First-principles data

polar o-ZrO₂ co-doped with cation-site Sc (3.12%) and anion-site H (1.56%), stress-free, one quasi-random Zr31ScO63H cell, uniform polarization reversal through the tetragonal structure by HSE06 on r2SCAN+rVV10 geometries (remark: not checked against measurements) -> polarisation switching barrier 40.6 meV per formula unit
ZrO₂:(Mg,Mo) in the polar Pca2₁ phase, on 3.12% and 3.12% of cation sites respectively, stress-free, one quasi-random Zr30MgMoO64 cell, uniform polarization reversal with the polar and spacer layers swapping roles by r²SCAN (remark: not checked against measurements; another path to the same state is lower) -> polarisation switching barrier 56.4 meV per formula unit